With r²SCAN ΔSCF, we obtain for an In atom (with a share of the trapped electrons; neighbours O at 2.18, 2.19, 2.20 and 2.22 Å; nearest metal In at 2.85 Å; 2.13 Å from the defect) at an O vacancy holding one H (charge -1; as H on metal; the missing O was bonded to 2 In and 1 Ga; nearest metals In at 1.9 Å, Ga at 1.9 Å, In at 2.1 Å, Zn at 3.9 Å and Zn at 3.9 Å) in InGaZnO₄ (amorphous, low density, 5.53 g/cm³) (remark: not checked against measurements; a learned potential made the glass; metals trap two of the electrons, and in HSE06 such forms are almost never as stable as charge +1; without the cell's charged background, about 0.2 eV higher per unit of positive charge) an In 3d binding energy relative to the average for indium in the defect-free film of -0.43 eV.